Simulation summary

We ran B3LYP-D4/C-PCM with 12 explicit outer waters on [La(C2H6O7P2)(H2O)6]+ in water (square antiprismatic, singlet, ligand bound by 2 phosphoryl O, protonated at alcohol O and phosphoryl O ×2; ligand, in any protonation state: 1-hydroxyethane-1,1-diphosphonate) and found that its mean length of the La–O bonds to the ligand's phosphoryl donors is 2.510 Å, its La–water bond distance (avg.) is 2.654 Å, its no. of H-bonds donated to outer H₂O is 12 and its number of solute–outer water hydrogen bonds with the solute as acceptor is 7.